According to GGA-PBEsol, the (110) surface plane of BaZnF4 in Cmc2_1 (slab thickness = 12.1 Å) has a surface energy of 0.5 J/m2.

According to GGA-PBEsol, the (110) surface plane of NaScHgCd in P4mm (slab thickness = 4.9 Å) has a surface energy of 0.7 J/m2.